crystal	space group	case	functional	result
TiAu2 intermetallic	I4/mmm, #139	W_{Ti} defect, 1 out of 9	r2SCAN	lattice parameter a 3.432 Å; lattice parameter c 8.586 Å; avg. dopant–NN distance (10 neighbors) 2.834 Å; ΔV/V (per-atom volumes) -0.122 %
LaNb2Al4 intermetallic	I4/mmm, #139	-	r2SCAN	lattice parameter a 7.049 Å; lattice parameter c 5.468 Å; density ρ 5.289 g/cm^3; mean distance to the closest neighbouring atom 2.767 Å; minimum interatomic distance 2.708 Å
TaMoS2Te2	Pm, #6	-	r2SCAN+rVV10	lattice parameter a 5.929 Å; cell length b 3.426 Å; lattice parameter c 13.54 Å
MnIrCoAl intermetallic	F-43m, #216	-	PBEsol	lattice parameter a 5.834 Å
Ca2Pt3NiGe4	C222	Pb substituting for Ge (site 2 of 3), 1 in 12	r2SCAN	lattice parameter a 6.021 Å; cell length b 6.017 Å; lattice parameter c 10.30 Å; avg. dopant–NN distance (4 neighbors) 2.735 Å; ΔV/V (per-atom volumes) 2.280 %
Ti5PtZn2 intermetallic	C2/m, #12	Ga_{Zn} defect, 1 out of 8	PBEsol	lattice parameter a 5.573 Å; cell length b 5.264 Å; lattice parameter c 8.780 Å; avg. dopant–NN distance (12 neighbors) 2.761 Å; ΔV/V (per-atom volumes) 0.302 %
KSn2I5 (potassium tin iodide)	Fmmm, #69	Al_{Sn} defect, 1 out of 8	r2SCAN	lattice parameter a 12.66 Å; cell length b 12.97 Å; lattice parameter c 15.78 Å; avg. dopant–NN distance (8 neighbors) 3.592 Å; ΔV/V (per-atom volumes) 0.778 %
ordered WGe0.25Si1.75	P4mm, #99	As_{Si} defect (site 4 of 5), 1 out of 28	r2SCAN	lattice parameter a 4.571 Å; lattice parameter c 7.858 Å; avg. dopant–NN distance (10 neighbors) 2.672 Å; ΔV/V (per-atom volumes) 0.476 %
cubic zinc sulfide	-	Mn_{Zn} defect, 1 out of 16	HSE06	lattice parameter a 5.439 Å; avg. dopant–NN distance (4 neighbors) 2.420 Å; ΔV/V (per-atom volumes) 0.749 %
ScAl2N3 (scandium aluminum nitride)	P-6m2, #187	-	HSE06	lattice parameter a 3.466 Å; lattice parameter c 12.68 Å
Ni2Ga2Al intermetallic	-	(11-20) film, approximately 8 Å thick, indexed in the unit cell of the ordered structure	PBEsol	lattice parameter a 4.828 Å; cell length b 6.944 Å; mean distance to the closest neighbouring atom 2.385 Å; out-of-plane distance between the outermost atoms 6.134 Å
SrPdIn4	P21/m	Ni substituting for Pd, 1 in 4	r2SCAN	lattice parameter a 4.560 Å; cell length b 7.491 Å; lattice parameter c 8.875 Å; avg. dopant–NN distance (7 neighbors) 2.689 Å; ΔV/V (per-atom volumes) -1.236 %